DFT results

a regular Al-O bond near the interface of amorphous HfO2 on amorphous Al2O3, 0.3 Å into the amorphous Al2O3 from interface 2, total charge 0, reaction: Al-O + H2O → Al-OH + H-O / r2SCAN + transition-state theory with a kT/h prefactor (remark: one path at one site in one model; not checked against measurements) / log₁₀ of the forward reaction rate (s⁻¹) including zero-point energy at 125 °C 3.7 / log₁₀ of the forward reaction rate (s⁻¹) including zero-point energy at 400 °C 7.7
N3≡Si• dangling bond near the Si3N4/GaN polar-face interfaces, 1.0 Å into the amorphous Si3N4 from interface 2, the N face, (000-1), of GaN against Si3N4, total charge 0, reaction: Si• + H2O → Si-OH + H / LC-ωPBE + transition-state theory with a kT/h prefactor (remark: one path at one site in one model; the released atom ends up bonded, not free; not checked against measurements) / log₁₀ of the forward reaction rate (s⁻¹) including zero-point energy at 125 °C 5.1 / log₁₀ of the forward reaction rate (s⁻¹) including zero-point energy at 400 °C 8.5
a regular In-O bond near the interface of amorphous SiO2 on amorphous InGaZnO4 (model 2), 0.4 Å into the amorphous SiO2 from interface 1, total charge 0, reaction: In-O + HF → In-F + H-O / r2SCAN + transition-state theory with a kT/h prefactor (remark: one path at one site in one model; the bonds that change differ from those named; not checked against measurements) / log₁₀ of the forward reaction rate (s⁻¹) including zero-point energy at 125 °C -3.0 / log₁₀ of the forward reaction rate (s⁻¹) including zero-point energy at 400 °C 3.7
Si dangling bond with two C back-bonds and one N back-bond near the nitridated SiO2/4H-SiC(11-20) interface, 0.6 Å into the 4H-SiC from interface 1, total charge 0, reaction: Si-H → bare Si + H on a nearby anion / RPBE + transition-state theory with a kT/h prefactor (remark: one path at one site in one model; the same calculation in HSE06 missed its lab check) / log₁₀ of the forward reaction rate (s⁻¹) including zero-point energy at 125 °C -19.7 / log₁₀ of the forward reaction rate (s⁻¹) including zero-point energy at 400 °C -6.1
O vacancy near the interface of La-doped HfO2/SiO2 on Si(001), 0.3 Å into the amorphous SiO2 from interface 3, the second interface of SiO2 with HfO2, total charge +1, reaction: H in the O vacancy → the vacancy + H on a nearby anion / HISS + transition-state theory with a kT/h prefactor (remark: one path at one site in one model; not checked against measurements) / log₁₀ of the forward reaction rate (s⁻¹) including zero-point energy at 125 °C -18.9 / log₁₀ of the forward reaction rate (s⁻¹) including zero-point energy at 400 °C -5.7 / decadic logarithm of the ZPVE-corrected rate constant of the reverse reaction in s⁻¹ at 125 °C 9.4 / decadic logarithm of the ZPVE-corrected rate constant of the reverse reaction in s⁻¹ at 400 °C 11.0
near-interface V_S, amorphous SiO2 on 1L MoS2, 1.5 Å into the monolayer MoS2 from interface 1, total charge +2, reaction: H in the S vacancy + H on a nearby anion → the vacancy + H2 / r2SCAN+rVV10 + transition-state theory with a kT/h prefactor (remark: one path at one site in one model; the H2 is bound to the site; not checked against measurements) / log₁₀ of the forward reaction rate (s⁻¹) including zero-point energy at 125 °C 10.3 / log₁₀ of the forward reaction rate (s⁻¹) including zero-point energy at 400 °C 11.6
oxygen vacancy near the a-Al2O3/a-In3GaZn2O8 interface, 1.7 Å into the amorphous In3GaZn2O8 from interface 2, total charge +1, reaction: H in the O vacancy → the vacancy + H on a nearby anion / HSE06 + transition-state theory with a kT/h prefactor (remark: one path at one site in one model; not checked against measurements) / log₁₀ of the forward reaction rate (s⁻¹) including zero-point energy at 125 °C -7.2 / log₁₀ of the forward reaction rate (s⁻¹) including zero-point energy at 400 °C 1.3 / decadic logarithm of the ZPVE-corrected rate constant of the reverse reaction in s⁻¹ at 125 °C -7.0 / decadic logarithm of the ZPVE-corrected rate constant of the reverse reaction in s⁻¹ at 400 °C 1.3
regular Zn-O bond near the a-Al2O3/a-InGaZn4O7 interface, 0.2 Å into the amorphous Al2O3 from interface 1, total charge 0, reaction: Zn-O + H2 → Zn-H + H-O / HSE06 + transition-state theory with a kT/h prefactor (remark: one path at one site in one model; not checked against measurements) / log₁₀ of the forward reaction rate (s⁻¹) including zero-point energy at 125 °C -7.8 / log₁₀ of the forward reaction rate (s⁻¹) including zero-point energy at 400 °C 0.9 / decadic logarithm of the ZPVE-corrected rate constant of the reverse reaction in s⁻¹ at 125 °C 8.8 / decadic logarithm of the ZPVE-corrected rate constant of the reverse reaction in s⁻¹ at 400 °C 10.7
Si dangling bond back-bonded to three O atoms near the Si(001)/SiO2 interface, model 3, 3.6 Å into the amorphous SiO2 from interface 2, total charge 0, reaction: Si• + H2O → Si-OH + H / RPBE + transition-state theory with a kT/h prefactor (remark: one path at one site in one model; the released atom ends up bonded, not free; not checked against measurements) / log₁₀ of the forward reaction rate (s⁻¹) including zero-point energy at 125 °C 4.7 / log₁₀ of the forward reaction rate (s⁻¹) including zero-point energy at 400 °C 8.3
a Si dangling bond (backed by three N) near the interface of Si3N4 on the polar faces of Al0.25Ga0.75N, 5.1 Å into the amorphous Si3N4 from interface 2, the N face, (000-1), of Al0.25Ga0.75N against Si3N4, total charge 0, reaction: Si-H + H′2 → Si-H′ + HH′ / r2SCAN + transition-state theory with a kT/h prefactor (remark: one path at one site in one model; not checked against measurements) / log₁₀ of the forward reaction rate (s⁻¹) including zero-point energy at 125 °C -15.7 / log₁₀ of the forward reaction rate (s⁻¹) including zero-point energy at 400 °C -3.8
Si_3≡Si• centre near the interface of SiO2 on Si0.75Ge0.25(001) strained to Si, 0.8 Å into the Si0.75Ge0.25 from interface 2, total charge +1, reaction: Si-H + H in a bond of the channel → bare Si + H2 / HSE06 + transition-state theory with a kT/h prefactor (remark: one path at one site in one model; the H2 is bound to the site; the reactants have a lower arrangement; this method missed its lab check) / log₁₀ of the forward reaction rate (s⁻¹) including zero-point energy at 125 °C 3.0 / log₁₀ of the forward reaction rate (s⁻¹) including zero-point energy at 400 °C 7.3
oxygen vacancy near the a-Al2O3/a-InGa3Zn2O8 interface, 0.7 Å into the amorphous Al2O3 from interface 1, total charge +1, reaction: H in the O vacancy → the vacancy + H on a nearby anion / r2SCAN + transition-state theory with a kT/h prefactor (remark: one path at one site in one model; not checked against measurements) / log₁₀ of the forward reaction rate (s⁻¹) including zero-point energy at 125 °C -19.0 / log₁₀ of the forward reaction rate (s⁻¹) including zero-point energy at 400 °C -5.7